Calculated properties

r2SCAN gives MgNb3O8 in Cm a slope of ω(P) for the highest-energy phonon of 6.7 cm-1/GPa, a mode Grüneisen parameter γ(ω_max) of 0.96, a minimum mode Grüneisen parameter for frequencies at or above 50 cm-1 of -2.16 and a B of 131 GPa.

r2SCAN gives Sc4Ru7Ge6 in Im-3m a slope of ω(P) for the highest-energy phonon of 3.0 cm-1/GPa, a mode Grüneisen parameter γ(ω_max) of 1.90, a minimum mode Grüneisen parameter for frequencies at or above 50 cm-1 of 1.1 and a B of 174 GPa.